Computed values

| formula | system | method | remark | Bader charge on Al in the ground state [e] | Bader charge on core-ionised Al, counting the hole's positive charge [e] |
|---|---|---|---|---|---|
| bare AlN(10-10) surface | surface Al atom (bonded to 3 N, and to O of the adsorbate; 0.1 Å above the adsorbate-free surface's top heavy atom) beside intact adsorbed hexafluoroacetylacetone (enol), coverage 1.08 per nm² | r²SCAN on r²SCAN+rVV10 geometries | at best metastable, as a reacted form is lower | 2.43 | 2.74 |